Compound	Symmetry	System	Method	Share of the lattice thermal conductivity that is tunnelling between modes at 300 K by the Boltzmann equation in a learned potential [%]	Share of the heat-carrying phonons' scattering that is by four-phonon collisions at 300 K by the Boltzmann equation in a learned potential [%]	Free path beyond which half of the heat is carried at 300 K by the Boltzmann equation in a learned potential [nm]	Lattice thermal conductivity along a at 300 K by the Boltzmann equation in a learned potential [W/(m K)]	Lattice thermal conductivity along b at 300 K by the Boltzmann equation in a learned potential [W/(m K)]	Lattice thermal conductivity along c at 300 K by the Boltzmann equation in a learned potential [W/(m K)]
CsHgGaSe<sub>3</sub>	No. 15	temperature: 300	Boltzmann equation in PET-MAD, on a structure that the potential relaxed and DFT didn't	32.77	14.1	15.1	0.61	0.60	0.28
HfW<sub>2</sub>N<sub>4</sub>	No. 60	temperature: 300	Boltzmann equation in PET-MAD, on a structure that the potential relaxed and DFT didn't	1.34	4.3	43.7	6.92	19.74	25.57
PbP<sub>2</sub>N<sub>4</sub>	No. 33	temperature: 300	Boltzmann equation in PET-MAD, on a structure that the potential relaxed and DFT didn't	7.09	3.8	39.7	5.02	5.05	5.86
La<sub>2</sub>Se<sub>3</sub>O<sub>10</sub>	No. 15	temperature: 300	Boltzmann equation in PET-MAD, on a structure that the potential relaxed and DFT didn't	23.34	4.5	11.1	1.44	1.58	1.37
Tl2Zn3O4	C2/c	temperature: 300	Boltzmann equation in PET-MAD, on a structure that the potential relaxed and DFT didn't	45.58	18.2	1.2	0.71	0.61	0.95
KV<sub>4</sub>O<sub>9</sub>	No. 85	temperature: 300	Boltzmann equation in PET-OMat, on a structure that the potential relaxed and DFT didn't	19.11	12.8	4.8	2.19	2.19	0.49